an antiparallel bilayer of MoSi2N4 in AbBcBbA CbBaBbC stacking (stacking written from the bottom layer up, anion sites capitalized) was studied in HSE06-D3(BJ) on r2SCAN+rVV10 geometries (remark: not checked against measurements; sensitive to the layer spacing, which this method didn't relax), where its energy relative to AbBcBbA BaAcAaB stacking equals 56.76 meV per unit cell.

an antiparallel bilayer of WSi2N4 midway between AbBcBbA BaAcAaB and AbBcBbA CbBaBbC stacking (sites lettered from the bottom, anions in capitals) was studied in r2SCAN+rVV10 (remark: not checked against measurements), where its energy relative to AbBcBbA BaAcAaB stacking equals 33.81 meV per unit cell and its interlayer spacing between the facing atomic planes equals 3.084 Å.